Computed values

Task: estimate the HSEsol result for Cs2SnCl2At2 (I4/mmm).
Answer: CBM effective mass 0.29 m₀

Q: What does r2SCAN meta-GGA give for the (100) face of La2Ni2Ga (No. 65) (9.8 Å thick film)?
A: The average nearest-neighbor distance is 2.620 Å, the film thickness (nucleus to nucleus) is 7.901 Å and the minimum distance between any two atoms is 2.457 Å.